Computed values

AuGa₂Cl₈ (space group C2/m, monoclinic) by r2SCAN+rVV10 → mean atomic volume 27 Å^3/atom
NbVO₅ (space group Pnma, orthorhombic) by r2SCAN meta-GGA → C11 184 GPa, C12 79.9 GPa, C13 90.3 GPa, C22 186 GPa, C23 86.9 GPa, C33 151 GPa
Rb₂IrNb₃O₁₂ (space group R3̄m, rhombohedral) by r2SCAN meta-GGA → N_5d(EF) of Ir in states/(eV·Ir atom) 1.73, N_4d(EF) of Nb in states/(eV·Nb atom) 0.036, N_2p(EF) of O in states/(eV·O atom) 0.31
Sr₂MnMoO₆ (space group I4/m, tetragonal) by r2SCAN+U → in-plane (ab) electron effective mass 6.2 m0, effective electron mass in the c direction 1.3 m0
SrAu₆Al (space group R3̄m, rhombohedral) by r2SCAN meta-GGA → real relative permittivity (n² − k²) at 633 nm -9.0, imaginary permittivity ε″ at 633 nm 22
Ba2MgZrSe5 (space group Cmc21) by r2SCAN+rVV10 → mean atomic volume 28 Å^3/atom
monoclinic terbium oxyhydroxide by r2SCAN meta-GGA (remark: 4f levels left out) → pressure coefficient of the band gap dE_g/dP 26.4 meV/GPa, theoretical volumetric deformation potential of the energy gap -3.12 eV, theoretical dE_g^dir/d ln V -3.23 eV, bulk modulus of elasticity 118 GPa
LaSc₂Fe₉ (space group R3̄m, rhombohedral) by r2SCAN meta-GGA → average Bader charge of La 1.22 e, average Bader charge of Sc 1.44 e, average Bader charge of Fe -0.46 e
C₁₀H₆Cd₂Cl₄CuN₄O₄ (space group C2/c, monoclinic) by r2SCAN+rVV10 → mean Cu Bader volume 9.6 Å³, mean Cd Bader volume 15.6 Å³, mean C Bader volume 9.2 Å³, mean O Bader volume 16.0 Å³, mean N Bader volume 13.9 Å³, mean H Bader volume 5.4 Å³
Sr₃MnN₃ (space group Cmcm, orthorhombic) by r2SCAN meta-GGA → magnetic moment 0.0 μ_B/atom
K₂Pd₃PtSe₆ (space group R3̄m, rhombohedral) by r2SCAN+rVV10 shifted to the HSE06 gap → index of refraction at 589 nm for light polarized perpendicular to the c-axis 4.82, refractive index nc at 589 nm 3.57
NaAg2YBr6 (space group R3) by HSE06 hybrid DFT → theoretical minimum direct band gap 3.64 eV, theoretical Eg^SOC 3.61 eV
C₁₀H₁₀Cl₆CoN₂ (space group P1̄, triclinic) by r2SCAN+rVV10 → effective mass of electrons (8° from the normal to the a–c plane) 9.2 m0, electron effective mass me* at 8° from a 15 m0
MnC6N2H4Br2 (space group P21) by r2SCAN+rVV10 → hole DOS mass mdh 5.8 m0, effective density of states in the valence band at 300 K 3.5e+20 cm⁻³, spacing between the uppermost valence band and the next one of like spin 0.00 eV
CaThH4 (space group P4/mmm) by r2SCAN meta-GGA → imaginary part of the interband dielectric function at 0.5 eV 14, imaginary part of the interband dielectric function at 0.75 eV 22, imaginary part of the interband dielectric function at 1 eV 17, imaginary part of the interband dielectric function at 1.25 eV 5.2, imaginary part of the interband dielectric function at 1.5 eV 3.7, imaginary part of the interband dielectric function at 2 eV 5.0
FeCoAl2 (space group I4/mmm) by r2SCAN meta-GGA → ΔHf -0.4 eV per atom
Nd2AuP2O (space group C2/m) by r2SCAN meta-GGA → electric field gradient Vzz at O 0.46 ×10²¹ V/m², O quadrupolar asymmetry parameter ηQ 0.46, absolute value of the nuclear quadrupole coupling constant of oxygen 0.283 MHz, highest ν_NQR(O) 0.082 MHz
Mg₂Zr₂Pd₃ (space group R3m, rhombohedral) by r2SCAN meta-GGA → Fermi-level density of states 0.40 per eV per atom
TlIBr₂ (space group R3̄m, rhombohedral) by r2SCAN+rVV10 → DOS-weighted average of E − E_VBM over occupied Br 4p states -2.18 eV
Ag₂SbS₃ (space group Immm, orthorhombic) by r2SCAN meta-GGA → real relative permittivity (n² − k²) at 633 nm 6.0, imaginary permittivity ε″ at 633 nm 5.7
PbYCuS3 (space group Pnma) by r2SCAN meta-GGA → K0 59 GPa
Pu₂ClF₄ (space group R3̄m, rhombohedral) by r2SCAN+U → imaginary part of the interband dielectric function at 3 eV 0.54, imaginary part of the interband dielectric function at 5 eV 0.96
CrV₃Sb₂(PO₄)₆ (space group P1, triclinic) by r2SCAN+U shifted to the HSE06 gap → refractive index extrapolated to infinite wavelength 1.80, ε∞ 3.22, n at 589 nm 1.83, static electronic birefringence 0.090, optical birefringence at 589 nm 0.097, constringence 30
Rb2PdCl4 (space group P4/mmm) by r2SCAN+rVV10 → electron density-of-states effective mass 1.9 m0, effective conduction band density of states (300 K) 6.7e+19 cm⁻³, E_CB2 − E_CB1 3.79 eV, effective mass of holes 6.1 m0, hole DOS mass mdh 14 m0, effective density of states in the valence band at 300 K 1.4e+21 cm⁻³